Calculated properties

The band of the O-H stretch of weakly hydrogen-bonded OH bonded to Si (the lower in wavenumber of 2 such; one mode per cell) at the reacting site before the step O-H* + Ir(MeCp)(chd) → O-Ir(chd)* + MeCpH (chd = 1,3-cyclohexadiene) on hydroxylated α-cristobalite SiO$_{2}$(101) (single silanols, 4.9 OH/nm²) (lateral cell size 1.6 nm²) was studied in r2SCAN+rVV10 (remark: such values missed their lab check in r2SCAN+rVV10; rough for a hydrogen-bonded group), where its Morse-estimated fundamental ν$_{01}$ equals 3500 cm-1.
The complex formed by Si-site P and Si-site P in β-Si$_{3}$N$_{4}$ (μ$_{tot}$(q = +2) = 0 μB, μ$_{tot}$(q = +1) = 1 μB) was studied in DD-r2SCAN (remark: one charge is never the lowest (negative U); the pair isn't bound at some charges; such values missed their lab check), where its vertical emission energy for radiative capture of an electron by the defect in charge state +2 equals 1.63 eV, its vertical photoionization energy for electron emission from charge state +1 equals 5.16 eV, its vertical emission energy for radiative capture of a hole by the defect in charge state +1 equals 1.79 eV and its E$_{abs}$ for hole photoemission to the valence band from q = +2 (vertical) equals 5.32 eV.
Rh (space group Fm$\bar{3}$m, cubic) (shear plane (001), shear direction [110], remaining stresses zero) was studied in r²SCAN (remark: not checked against measurements; approximate; only a few wavevectors were tested), where its critical true stress σ$_{c}$ (phonon instability occurs first) equals 19.8 GPa and its engineering shear strain at the onset of instability equals 12.1 %.
Within harmonic transition-state theory on optB88-vdW//rev-vdW-DF2, cleavage of bromine from surface-bound MoO$_{2}$Br, with MoO$_{2}$ and Br both staying adsorbed, on Mo$_{5}$Si$_{3}$(110) terminated by silicon (remark: the same calculation in rev-vdW-DF2 missed its lab check on barriers; no saddle, and the path may rise further) is found to have a base-10 logarithm of the forward reaction rate constant in s⁻¹ at 200 °C of 9.3, a base-10 logarithm of the forward reaction rate constant in s⁻¹ at 300 °C of 10.0, a base-10 logarithm of the forward reaction rate constant in s⁻¹ at 400 °C of 10.4 and a log10 of the reverse rate coefficient in s⁻¹ per surface site at 300 °C, for unit coverages of the reacting species of 9.0.
the Rh_Ni defect at a site 1.7 Å under the (100) surface of ferromagnetically ordered Ni was studied in rev-vdW-DF2, where its Δz of Rh from the topmost clean-surface atoms (positive outward) equals -1.63 Å, its deviation of the rhodium atom from the regular lattice position equals 0.06 Å, its shortest Rh–Ni distance equals 2.47 Å, its Bader effective charge of Rh equals -0.23 e, its Δm of the slab equals 0.2 μB and its maximum host-atom displacement equals 0.09 Å.
(111) cleavage with Ga replacing Ir atoms at the fracture plane in Ir (space group Fm$\bar{3}$m, cubic) (gallium sheet concentration 3.91/nm², equivalent to 1 in every 4 primitive planar cells, neutral supercell, split at an interlayer distance of 2.22 Å) was studied in r2SCAN+rVV10 on r2SCAN geometries (remark: the same calculation in r2SCAN missed its lab check), where its change in relaxed ideal work of fracture per Ga atom (energy at the new surface minus that in the bulk, negative if embrittling) equals -0.61 eV and its relative change in relaxed W$_{sep}$ vs. the pure crystal equals -6.5 %.
V_O with added S near the a-HfO$_{2}$/a-In$_{2}$O$_{3}$ interface (in the amorphous HfO$_{2}$, 5.4 Å away from interface 1) was studied in HSE (remark: one site in one model; a metastable level; this method missed its lab check), where its (+1/0) charge transition level above the VBM of amorphous In$_{2}$O$_{3}$ equals 1.11 eV.
An unsupported (101) film with a thickness of 0.45 nm, made of Al$_{3}$Hf (space group I4/mmm, tetragonal) (D0_22, 5-layer slab, both surfaces Al-terminated, cleavage plane 0.90 Å above the next Al plane, T = 300 K, transport along [1$\bar{1}$$\bar{1}$]) was studied in r²SCAN (remark: not checked against measurements), where its ballistic electrical conductance per unit width with a rigid -0.2 eV shift of the Fermi level equals 2.53 G₀/nm, its ballistic electrical conductance per unit width with a rigid -0.1 eV shift of the Fermi level equals 2.90 G₀/nm, its ballistic electrical conductance per unit width with a rigid +0.1 eV shift of the Fermi level equals 5.02 G₀/nm and its ballistic electrical conductance per unit width with a rigid +0.2 eV shift of the Fermi level equals 5.25 G₀/nm.